Calculated properties

An O atom (bonded to 3 In and 1 Zn at 2.10 to 2.19 Å) in amorphous InGaZnO4 of low density (5.24 g/cm³) (defect-free, quenched sample 2) was studied in r²SCAN (remark: such values missed their lab check; a learned potential made the glass), where its ¹⁷O NMR quadrupolar coupling parameter C_Q equals 2.23 MHz and its asymmetry parameter η of the electric field gradient tensor equals 0.73.